Calculated properties

amorphous InGaZnO4, O atom (bonded to 3 Ga and 1 Zn; 2.93 Å from the defect) at an O vacancy (charge +2; the missing O was bonded to 1 In, 1 Ga and 2 Zn; nearest metals Ga at 2.0 Å, Zn at 2.1 Å, Zn at 2.2 Å, In at 2.4 Å and Ga at 3.5 Å) by LAK on r2SCAN geometries (remark: such values missed their lab check; a learned potential made the glass) → ¹⁷O quadrupolar coupling constant C_Q 3.37 MHz
reaction SnF(NH2)3(g) + e⁻ → SnF(NH2)2⁺(g) + NH2(g) + 2e⁻ by B2GP-PLYP-D3(BJ)//ωB97X-D3(BJ) (remark: not checked against measurements) → thermochemical reaction threshold ΔE(0 K) 10.64 eV